Calculated properties

According to r²SCAN+U, a (111) slab of elpasolite Rb$_2$KFeF$_6$ (outermost layer half a layer of K, subsurface Rb, from the bulk band edges) has a CBM depth below vacuum of 1.28 eV.
According to HSE06, a (112) slab of Rb$_3$Mn$_2$Cl$_7$ (I4/mmm) (outermost layer half a layer of Cl, subsurface Cl, Rb, half a layer of Cl and Mn, from the bulk band edges) has an E$_{vac}$ − E$_{VBM}$ of 7.54 eV.
According to r²SCAN with HSE06 band edges, a Sc-on-In antisite (Sc$_\text{In}$) in ScInO$_3$ (R$\bar{3}$) (at the chemical potential limit most favorable to the defect) has a formation energy in the 0 charge state with the Fermi level at the valence band maximum of 0.05 eV.
According to HSE06, Mg on Al's site in wurtzite AlSb (P63mc) has a trap level E$_t$ − E$_v$ (-1/0) of 0.05 eV and a trap depth E$_c$ − E$_t$ (-1/0) of 1.59 eV.
At the RPA+ on r²SCAN's orbitals level, Mg migration by the interstitial mechanism in HfO2 (polar orthorhombic, charge +2) (remark: this method missed its lab check) shows a ΔE$_m$ ([0 0 1] direction) of 2.28 eV.
At the r²SCAN with HSE06 band edges level, Sb on Ge's site in Mg2GeSiN4 (Pmn21) (in the growth that favours it most) shows an E$_{form}$ (E$_F$ at midgap) of 2.13 eV.
At the r²SCAN+U level, a (11$\bar{2}$3) slab of huntite-type samarium ferroborate (outermost layer O, subsurface 2 O and B, from the bulk band edges) (remark: 4f levels left out) shows an E$_{vac}$ − E$_{VBM}$ of 6.92 eV.
According to r2SCAN, a configurationally random alloy of (Hf$_{0.25}$Ta$_{0.75}$)$_2$Si (I4/mcm) has an average volume per atom of 16.5 Å³ per atom.